Calculated properties

- GaGe8Si3 [P1], near configuration: PW91 (remark: doubtful: it includes the strain energy of another functional's geometry) interaction energy of the pair (negative for attraction) -0.034 eV
- BiSi15 [P1], dopants on mutually distant sites: DFT-PBEsol interaction energy of the pair (negative for attraction) 0.100 eV
- Hg7GaSr8 [Fd-3m], dopants on mutually distant sites: PET-MAD-S 1.6 (machine-learned potential) interaction energy of the pair (negative for attraction) 0.005 eV
- Nb2Zr4CN5 [P2/m], near configuration: DFT-PBEsol (remark: doubtful) interaction energy of the pair (negative for attraction) 0.114 eV